{"formula": "Be3SeS2", "sg": "Cmc21", "case": "P-on-S substitution", "xc": "the study of a defect (r2SCAN, along one configuration coordinate)", "width of the acceptor-related luminescence band at room temperature [eV]": 0.45, "Huang–Rhys parameter S of the defect center": 7.3}
{"formula": "La2Pt2O7", "sg": "Fd-3m", "case": "N on O's site", "xc": "the study of a defect (r2SCAN, along one configuration coordinate)", "width of the acceptor-related luminescence band at room temperature [eV]": 0.38, "Huang–Rhys parameter S of the defect center": 7.1}